Simulation summary

When BiRuS (P21/c) is calculated with r2SCAN, the number of electrons in occupied 3p states per S atom is 4.3 and the occupied S 3p band center relative to the valence band maximum is -4.70 eV. When AlLa6Sb2 (P-62m) is calculated with r2SCAN+rVV10, the number of electrons in occupied 5s states per Sb atom is 1.5, the normalized first moment of the occupied Sb 5s projected density of states about EF is -9.38 eV, the number of electrons in occupied 5p states per Sb atom is 3.7 and the normalized first moment of the occupied Sb 5p projected density of states about EF is -2.71 eV.